BLYP gives ordered Cd₀.₅Hg₀.₅Te(110) in I4̄2d (slab thickness = 9.2 Å) an electron affinity of 3.7 eV.